Computed values

compound & space group & theory & average distance from the Ru site to its 8 nearest neighbors [Å] \\
\hline
monoclinic MnRuSi & Cm & PBEsol & 2.499 \\